Stillinger-Weber (force field) gives Zn2HgS3 (P3m1) an average volume per atom of 21.5 Å³ per atom.